DFT results

RbAgAl₂Se₄ in P2 by r²SCAN+rVV10 => density 3.85 g/cm³, cohesive energy 3.76 eV/atom
CsY₂Au₂ in I4/mmm by PBE => density 5.78 g/cm³, energy above competing phases 392 meV/atom, cohesive energy 3.37 eV/atom, states at Fermi level 1.00 per eV per atom
Np3Ir2Ga9 in C2/m by r2SCAN => density 10.82 g/cm³, energy above competing phases 26 meV/atom, cohesive energy 4.36 eV/atom, states at Fermi level 0.46 per eV per atom
NaCuHfS₃ in Cmcm by r2SCAN => density 5.21 g/cm³, energy above competing phases 7 meV/atom, cohesive energy 4.77 eV/atom
Zr₃TiCu₂ in P4mm by r2SCAN => density 6.81 g/cm³, energy above competing phases 15 meV/atom, cohesive energy 5.03 eV/atom, states at Fermi level 0.54 per eV per atom
RbMnPO₄ in Pna2₁ by r²SCAN+U => density 3.47 g/cm³
BiAuS₂ in P2₁/m by r²SCAN+rVV10 => density 6.91 g/cm³, energy above competing phases 85 meV/atom, cohesive energy 3.35 eV/atom
Na4AgTeO6 in C2/m by r2SCAN => density 4.74 g/cm³, energy above competing phases -18 meV/atom, cohesive energy 3.67 eV/atom
TlCrCl₃ in I4/mcm by r²SCAN+U => density 4.83 g/cm³, energy above competing phases 6 meV/atom
AlOCl in Pca2₁ by r²SCAN+D4 => density 2.34 g/cm³, energy above competing phases 33 meV/atom; vs measured: AlOCl (Pmmn): density 2.6 g/cm³ (powder, X-ray density, X-ray diffraction)
wurtzite-stannite Ag₂HgSnS₄ by r²SCAN+rVV10 => density 5.67 g/cm³, energy above competing phases 17 meV/atom, cohesive energy 3.15 eV/atom; vs measured: Ag2HgSnS4 (orthorhombic): density 5.774 g/cm³ (calculated from lattice parameters, X-ray)
Li₄PdPt₄O₁₂ in C2/c by r2SCAN => density 7.84 g/cm³, cohesive energy 4.31 eV/atom